Computed values

Compound & Space group & Case & Functional & Remark & Result \\
\hline
MoGeSi & No. 65 & - & DFT-HSE06 & without LO-TO splitting & ω$_{max}$(Γ) 406 1/cm \\
LiSeS7 & Cm & - & DFT (LDA) & - & V/N 19.3 Å³ per atom \\
Ba4N2Se & Cmcm & - & DFT-PBEsol & - & heat of formation -0.92 eV per atom \\
NaAlS$_{2}$ & No. 166 & - & DFT-PBEsol & - & electron effective mass m* 0.41 m_0 \\
LaPdZn$_{2}$ & No. 160 & - & SevenNet-l3i5 (machine-learned potential) & - & modulus of rigidity (Hill average) 15.32 GPa; E$_{Hill}$ 42.80 GPa; C11 97.13 GPa; C12 62.48 GPa; C13 54.63 GPa; C33 89.13 GPa \\
HfTaB$_{4}$ & No. 191 & - & DFT-r2SCAN & - & ρ$_{ph}$(300 K) in the ab plane 6.075 uOhm cm; e-ph resistivity at 300 K (I ∥ c) 7.255 uOhm cm; EPC constant λ 0.397; conduction-electron mean free path at 300 K 14.81 nm \\
Ti2Mo2N3 & I4/mmm & - & DFT-r2SCAN & - & heat of formation -1.20 eV per atom \\
Hf$_{2}$SnPtSe$_{8}$ & No. 156 & - & rVV10 & - & heat of formation -0.80 eV per atom \\
InAl$_{5}$P$_{3}$Sb$_{3}$ & No. 156 & - & MACE-MPA-0 (machine-learned potential) & - & frequency of the lowest Γ-point optical mode (negative values denote imaginary frequencies) 31.12 1/cm \\
Mg2Sc2MoWO8 & C2/m & at 15 GPa & HISS & not the ground state & V/N 10.8 Å³ per atom \\
K2InBiIBr5 & P1 & - & DFT-PBEsol & - & bulk modulus B 15 GPa \\
Y$_{3}$InO & No. 221 & - & DFT (LDA) & - & V/N 20.4 Å³ per atom \\
HgZn$_{3}$SeTe$_{3}$ & No. 25 & under +1.12% shear between [100] and [010] & DFT-HSE06 & without LO-TO splitting & ω$_{max}$(Γ) 192 1/cm \\
Ta$_{2}$AlCo$_{5}$ & No. 21 & - & DFT-PBEsol & - & frequency of the lowest Γ-point optical mode (negative values denote imaginary frequencies) 86.45 1/cm \\
inverse perovskite La$_{3}$InO & - & - & DFT-r2SCAN & - & V/N 26.3 Å³ per atom \\
NbMo$_{4}$Pt$_{2}$Cu & No. 115 & - & DFT-HSE06 & without LO-TO splitting & ω$_{max}$(Γ) 303 1/cm \\